{"compound": "Ti3CN2", "space_group": "Cmcm", "system": "(110) surface, 8.0 Å film", "method": "DFT (LDA)", "remark": "doubtful: it includes the strain energy of another functional's geometry", "γ_surf [J/m2]": 2.58}
{"compound": "BaMgGe", "space_group": "P213", "system": "(110)-oriented surface, 5.1 Å thin film", "method": "hybrid DFT (HSE06)", "γ_surf [J/m2]": 0.53}
{"compound": "HfNi6Ge6", "space_group": "P6/mmm", "system": "(10-11) surface, 3.8 Å film", "method": "vdW-DF-cx", "remark": "doubtful: it includes the strain energy of another functional's geometry", "γ_surf [J/m2]": 1.77}
{"compound": "YTaO4", "space_group": "I41md", "system": "(110) surface, 7.3 Å film", "method": "MACE-MPA-0 (machine-learned potential)", "γ_surf [J/m2]": 0.85}
{"compound": "CsTiSeS2", "space_group": "P-1", "system": "(110)-oriented surface, 10.3 Å thin film", "method": "DFT (LDA)", "remark": "doubtful: it includes the strain energy of another functional's geometry", "γ_surf [J/m2]": 0.76}
{"compound": "Ba4AsP", "space_group": "P4/mmm", "system": "(101)-oriented surface, 8.8 Å thin film", "method": "DFT (r2SCAN)", "γ_surf [J/m2]": 0.36}
{"compound": "Ga2AsSb", "space_group": "P21", "system": "(100)-oriented surface, 11.4 Å thin film", "method": "WC", "remark": "doubtful: it includes the strain energy of another functional's geometry", "γ_surf [J/m2]": 0.49}
{"compound": "MnNiP", "space_group": "P4/nmm", "system": "(100)-oriented surface, 8.4 Å thin film", "method": "DFT (r2SCAN)", "γ_surf [J/m2]": 1.41}
{"compound": "Pt3Ni5", "space_group": "P4/mmm", "system": "(110)-oriented surface, 7.5 Å thin film", "method": "DFT (r2SCAN)", "remark": "doubtful", "γ_surf [J/m2]": 2.26}
{"compound": "La2IrRhB2N2", "space_group": "P-4m2", "system": "(001)-oriented surface, 7.5 Å thin film", "method": "r²SCAN+SOC", "remark": "doubtful: it includes the strain energy of another functional's geometry", "γ_surf [J/m2]": 1.03}
{"compound": "CsTl4I5", "space_group": "Immm", "system": "(100)-oriented surface, 9.9 Å thin film", "method": "DFT (LDA)", "remark": "doubtful: it includes the strain energy of another functional's geometry", "γ_surf [J/m2]": 0.22}
{"compound": "ZrCu3", "space_group": "P63/mmc", "system": "(10-10)-oriented surface, 9.7 Å thin film", "method": "hybrid DFT (HSE06)", "remark": "doubtful: it includes the strain energy of another functional's geometry", "γ_surf [J/m2]": 1.45}
{"compound": "Ta4GaGeC2", "space_group": "P-6m2", "system": "(11-20)-oriented surface, 6.3 Å thin film", "method": "SevenNet-l3i5 (machine-learned potential)", "γ_surf [J/m2]": 2.09}
{"compound": "MgZr3Rh4", "space_group": "R-3m", "system": "(11-20)-oriented surface, 4.6 Å thin film", "method": "SevenNet-l3i5 (machine-learned potential)", "γ_surf [J/m2]": 1.12}
{"compound": "Y4TaN5", "space_group": "I4", "system": "(110) surface, 5.3 Å film", "method": "HSEsol", "remark": "doubtful: it includes the strain energy of another functional's geometry", "γ_surf [J/m2]": 2.02}
{"compound": "TaNb7", "space_group": "I4/mmm", "system": "(100)-oriented surface, 6.9 Å thin film", "method": "DFT-PBEsol", "γ_surf [J/m2]": 2.37}